We ran transition-state theory on HSE06-D3(BJ)//r2SCAN+rVV10 with a CCSD(T) cluster correction on the etch step (*C)3SiH + HF(g) + H2O(g) → (*C)3SiF + H2(g) + H2O(g) (HF replacing H, with H2O as the proton's relay) on H/4H-SiC(0001) at a coverage of one H on every surface Si site (computational cell spanning 0.98 nm² in the surface plane) (remark: r2SCAN+rVV10 missed its lab check on barriers; on the hexagonally stacked one of this polytype's two terraces) and found that its log10 of the forward rate constant (s⁻¹) at 25 °C, starting from the adsorbed reactant is -17.3, its log10 of the forward rate constant (s⁻¹) at 250 °C, starting from the adsorbed reactant is -5.6 and its log10 of the forward rate constant (s⁻¹) at 600 °C, starting from the adsorbed reactant is 0.5.

We ran transition-state theory on HSE06-D3(BJ)//r2SCAN+rVV10 on the reaction O-H* + SnI4 → O-SnI3* + HI (first ligand exchange) on hydroxylated beta-Ga2O3 (010) surface with 5.8 terminal and 5.8 bridging OH groups per square nanometre (cell cross-section 1.37 nm² parallel to the surface) (remark: r2SCAN+rVV10 missed its lab check on barriers; a higher saddle may lie on the way; the products lie above the transition state) and found that its common logarithm of the rate constant in s⁻¹ for going from an intermediate over the barrier at 100 °C is 1.2, its common logarithm of the rate constant in s⁻¹ for going from an intermediate over the barrier at 200 °C is 3.7, its common logarithm of the rate constant in s⁻¹ for going from an intermediate over the barrier at 300 °C is 5.4 and its common logarithm of the rate constant in s⁻¹ for going from an intermediate over the barrier at 400 °C is 6.6.

We ran transition-state theory on RPBE//r2SCAN+rVV10 on the reaction Bi (second layer) + Si (top layer) → Bi (top layer) + Si (second layer) (direct exchange between the top two layers; the two bonded atoms swap places directly, with no adatom or vacancy to help) on clean Si(001)-2×1, strained by −3.0% in its plane (2.22 nm² cell) (remark: not checked against measurements) and found that its common logarithm of the rate constant in s⁻¹ for going from an intermediate over the barrier at 400 °C is 9.3, its common logarithm of the rate constant in s⁻¹ for going from an intermediate over the barrier at 600 °C is 10.2, its common logarithm of the rate constant in s⁻¹ for going from an intermediate over the barrier at 800 °C is 10.7 and its common logarithm of the rate constant in s⁻¹ for going from an intermediate over the barrier at 1000 °C is 11.1.

We ran transition-state theory on RPBE//r2SCAN+rVV10 on the etch step *CoBr + *Br → CoBr2(g) (the Co is an adatom, and takes Br from the terrace) on Co(0001) with 1.2 Br per nm² on its terrace (0.84 nm² cell) (remark: not checked against measurements; a higher saddle may lie on the way; the products lie above the transition state; the saddle may be that of another motion) and found that its log10 of the rate coefficient for barrier crossing in s⁻¹ at 25 °C is 10.4, its log10 of the rate coefficient for barrier crossing in s⁻¹ at 250 °C is 11.5 and its log10 of the rate coefficient for barrier crossing in s⁻¹ at 600 °C is 12.0.

When the etch step *CuF + *F → CuF2(g) (the Cu is an adatom, and takes F from the terrace) on Cu(111) with 4.6 F per nm² on its terrace (0.88 nm² cell) is calculated with transition-state theory on r2SCAN+rVV10 (remark: not checked against measurements; the products lie above the transition state), the log₁₀ k at 25 °C (k in s⁻¹, from the initial state) is 9.0, the log₁₀ k at 250 °C (k in s⁻¹, from the initial state) is 10.8 and the log₁₀ k at 600 °C (k in s⁻¹, from the initial state) is 11.7.

When the reaction O-H* + WF6 → O-WF5* + HF (first ligand exchange) on amorphous InGaZnO4 with 6.9 OH per nm² (1.16 nm² cell) is calculated with transition-state theory on rev-vdW-DF2//r2SCAN+rVV10 (remark: r2SCAN+rVV10 missed its lab check on barriers; a lower path may exist; one patch of a glass that a learned potential made; other bonds change too; the products lie above the transition state), the base-10 logarithm of the rate constant (s⁻¹) at 100 °C, with the adsorbed state as the initial state is 9.2, the base-10 logarithm of the rate constant (s⁻¹) at 200 °C, with the adsorbed state as the initial state is 10.0, the base-10 logarithm of the rate constant (s⁻¹) at 300 °C, with the adsorbed state as the initial state is 10.5 and the base-10 logarithm of the rate constant (s⁻¹) at 400 °C, with the adsorbed state as the initial state is 10.9.

When the reaction O-H* + MgCp2 → O-Mg(C5H5)* + CpH (first ligand exchange) on hydroxylated α-Al2O3(0001), with 15.3 bridging OH per nm² (1.37 nm² cell) is calculated with transition-state theory on r2SCAN+rVV10 (remark: this method missed its lab check on barriers; a higher saddle may lie on the way), the base-10 logarithm of the rate constant (s⁻¹) at 100 °C, with the adsorbed state as the initial state is 1.7, the base-10 logarithm of the rate constant (s⁻¹) at 200 °C, with the adsorbed state as the initial state is 4.0, the base-10 logarithm of the rate constant (s⁻¹) at 300 °C, with the adsorbed state as the initial state is 5.5 and the base-10 logarithm of the rate constant (s⁻¹) at 400 °C, with the adsorbed state as the initial state is 6.6.

When the etch step (*Si)SiH3 + *Ge-H → *Si + *Ge + SiH4(g) (SiH4 leaving, with a neighbour's H; once the site has reacted with 2 H2) on Si0.5Ge0.5(100)-2×1 with one H saturating the dangling bond of each dimer atom (Si–H = 1.48/1.48/1.49 Å and Si–Si = 2.35 Å at the reacting Si before scission of its 2.35 Å bond, 1.22 nm² supercell) is calculated with transition-state theory on r2SCAN+rVV10 (remark: this method missed its lab check on barriers; one random arrangement of the alloy), the log10 rate constant for passage through the transition state (s⁻¹, T = 25 °C) is -14.4, the log10 rate constant for passage through the transition state (s⁻¹, T = 250 °C) is -1.9 and the log10 rate constant for passage through the transition state (s⁻¹, T = 600 °C) is 4.7.